Computed values

Formula & Symmetry & Case & Functional & Remark & Result & experimental value \\
\hline
NaLaTa2O7 & No. 123 & - & DFT (PBE) & doubtful: it includes the strain energy of another functional's geometry & E_form -2.9 eV per atom & - \\
ordered Hf0.375Zr0.625N & No. 187 & P-6m2-type order, 38% pairs of dissimilar atoms & optB88-vdW & - & near-Fermi-level density of states (DOS, window half-width ≈ 0.4 eV) 0.258 states/eV per atom & - \\
TaWRu2Co2 & No. 44 & - & r2SCAN meta-GGA & doubtful: it includes the strain energy of another functional's geometry & E_form 0.1 eV per atom & - \\
ordered Ge1.5Si0.5C & No. 156 & - & r2SCAN+SOC & - & theoretical band gap Eg 0.0 eV & - \\
ordered In1.5Ga0.5Se3 & No. 146 & - & SCAN & doubtful: it includes the strain energy of another functional's geometry & E_form -0.5 eV per atom & - \\
HgClI & P-4m2 & +4.5% shear strain between [100] and [001] & GW (G₀W₀@PBE) & - & theoretical band gap Eg 1.5 eV & - \\
YSc2AlN4 & No. 119 & - & DFT (PBEsol) & - & theoretical band gap Eg 0.3 eV & - \\
Ge9SnSi2 & No. 8 & - & HSE06 hybrid DFT & - & theoretical lowest direct band-gap energy E_dir 0.398 eV & - \\
ZrCuPb2 & No. 129 & - & DFT (PBE) & - & bulk elastic modulus 77 GPa & - \\
TiHf2NbO8 & No. 12 & - & DFT (PBE) & - & ρ 7.114 g/cm3; average nearest-neighbour interatomic distance 2.034 Å; unit-cell parameter a 9.641 Å; cell length b 6.289 Å; cell length c 4.818 Å; β (conventional cell) 90.59 ° & - \\
ordered Sb0.5PAs0.5Ga & No. 44 & - & PET-MAD-S 1.6 (machine-learned potential) & - & lowest q = 0 optical phonon frequency ν_opt (minus sign if imaginary) 15.59 1/cm & - \\
GaAl2P3 & No. 156 & cell parameters taken from InAl2P3 & DFT (PBE) & - & CBM effective mass 0.12 m_0 & - \\
CdS & P63mc & on the lattice of CdSe & mBJ & - & theoretical band gap Eg 2.5 eV & unstrained CdS (hexagonal, P63mc): band gap 2.42 eV \\
NbWReS6 & - & ultrathin sheet, biaxial in-plane strain ε = +2.4% & DFT (PBE) & - & theoretical band gap Eg 0.8 eV & - \\
FeCoNi2 & No. 25 & +2.4% (010) biaxial strain & DFT (PBEsol) & - & near-Fermi-level density of states (DOS, window half-width ≈ 0.4 eV) 0.876 states/eV per atom; spin polarization near the Fermi level -52.17 %; highest spin moment of any atom 2.779 μ_B; mean biaxial stress (tension positive) 6.077 GPa & - \\
AlGaO3 & No. 62 & cell parameters taken from ScGaO3 & DFT (PBEsol) & doubtful & harmonic mean of the directional hole effective masses 1.030 m_0 & - \\
CoPt2RuSi4 & No. 6 & under an applied pressure of 4.5 GPa & r2SCAN meta-GGA & - & near-Fermi-level density of states (DOS, window half-width ≈ 0.2 eV) 0.181 states/eV per atom; spin polarization near the Fermi level 22.98 %; highest spin moment of any atom 0.245 μ_B & - \\
cubic perovskite SrCoO3 & Pm-3m & spins ferromagnetic & DFT (PBE) & - & near-Fermi-level density of states (DOS, window half-width ≈ 0.4 eV) 0.702 states/eV per atom; spin polarization near the Fermi level -72.06 %; highest spin moment of any atom 1.853 μ_B & SrCoO3 (cubic perovskite, Pm-3m): ordered moment 2.1 μB (polycrystal, for Co, electrochemical synthesis) \\
PbSrF4 & No. 166 & - & PW91 & - & harmonic mean of the directional hole effective masses 5.132 m_0 & - \\
Ni3Sn2Bi2 & No. 12 & -1% (010) biaxial strain & PET-OMat-S (machine-learned potential) & - & strain energy 1.306 meV/atom; mean biaxial stress (tension positive) -1.075 GPa & - \\
ordered Cd0.5Zn0.5Te & No. 115 & - & GW (G₀W₀@PBE) & - & theoretical lowest direct band-gap energy E_dir 1.397 eV & - \\
ScInO3 & Cm & - & SevenNet-l3i5 (machine-learned potential) & without LO-TO splitting & maximum zone-center phonon frequency (no LO-TO splitting) 629 1/cm & - \\
Ba2NdSbO6 & No. 148 & ε_[0001] = -1.2%, uniaxial & DFT (PBEsol) & - & highest spin moment of any atom 2.819 μ_B; strain energy 1.072 meV/atom; uniaxial stress (tension positive) -1.728 GPa & - \\
CdPb5S6 & Cmm2 & - & GLLB-SC & doubtful & CBM effective mass 0.24 m_0 & - \\